DFT results

At the PBEsol level, Mo substituting for Al at the Σ3 (111)[1-10] symmetric tilt grain boundary in CsCl-type RhAl (one solute atom per 0.61 nm²) (remark: not checked against measurements) shows a solute binding energy at the most stable site relative to a substitutional site in bulk RhAl, negative if bound of -0.33 eV.

At the PBEsol level, titanium substituted for rhodium at the coincidence interface of RhAl(110) and oxygen-terminated alpha-quartz SiO$_{2}$(0001) (A = 1.25 nm² per solute, coincidence lattice of 10:6 surface meshes, azimuthal rotation 0°, SiO$_{2}$ strained by 0.9% and -1.1%) (remark: not checked against measurements; an idealized interface, with no sites tried inside the SiO2; the partner has distorted) shows a solute binding energy at the most stable site relative to a substitutional site in bulk RhAl, negative if bound of -4.90 eV.